Calculated properties

InP(110)-supported Cu_5 cluster (bare support), lowest form found, unreacted with the surface
functional: PBEsol
remark: the same calculation in r2SCAN+rVV10 missed its lab check; may include a change of the surface itself; an atom lies within the surface; includes a change of depth between the clusters; rests on an intact structure that is metastable against reacting with the surface
dissociation energy into adsorbed 3-atom and 2-atom clusters: 0.45 eV